DFT results

crystal & symmetry & system & method & remark & result \\
\hline
RuAl & Pm3̄m & in shear on (112) along [11-1], other stresses relaxed & r2SCAN meta-GGA & run without spin, though a magnetic state lies lower at the highest stress; past the first instability in r2SCAN & shortest Ru-Al distance (among the unstrained crystal's neighbours, at the highest stress) 2.52 Å; longest Ru-Al distance (among the unstrained crystal's neighbours, at the highest stress) 2.97 Å; shortest Ru-Ru distance (among the unstrained crystal's neighbours, at the highest stress) 2.77 Å; longest Ru-Ru distance (among the unstrained crystal's neighbours, at the highest stress) 3.19 Å; shortest Al-Al distance (among the unstrained crystal's neighbours, at the highest stress) 2.77 Å; longest Al-Al distance (among the unstrained crystal's neighbours, at the highest stress) 3.19 Å \\
indium and niobium co-doped ZrO₂, monoclinic P21/c polymorph, 6.25% and 6.25% of cation sites respectively & - & stress-free, one quasi-random Zr28In2Nb2O64 cell & r2SCAN+rVV10 & - & mean Bader charge of In 2.04 e; mean Bader charge of Zr 2.68 e; mean Bader charge of Nb 2.88 e; mean Bader charge of O -1.33 e \\
amorphous indium gallium zinc oxide with an atomic ratio of In:Ga:Zn = 2:2:1 & - & O atom (bonded to 2 In and 1 Ga; 2.79 Å from the defect) at interstitial H (charge -1; as H on metal; nearest metals In at 1.9 Å, In at 1.9 Å, Zn at 3.0 Å, Ga at 3.3 Å and In at 3.4 Å) & LAK on r2SCAN geometries & such values missed their lab check; a learned potential made the glass; usually not the lowest form at this charge; the sign means little, as η is near 1 & quadrupole coupling C_Q of ¹⁷O -3.79 MHz \\
bare W(110) & - & reaction Mo(CO)6 → Mo(CO)5* + CO* at a full inhibitor layer of pyrrole (bound by pyrrole → C4H4N* + ½ H2; 4.7 per nm²), 1.48 nm² cell, gas at 10 Pa & transition-state theory on optB88-vdW//r2SCAN+rVV10 & not checked against measurements; an unconfirmed saddle; the inhibitors move aside, over an unknown barrier; with estimated vibrations & Arrhenius activation energy of the reaction from the adsorbed state (250 °C) 1.64 eV; log10 of the rate constant of the reaction from the adsorbed state in s⁻¹ (250 °C) -5.8; log10 of the reverse rate constant in s⁻¹ (250 °C) -2.6; log10 of the reaction probability per collision (250 °C) -15.6 \\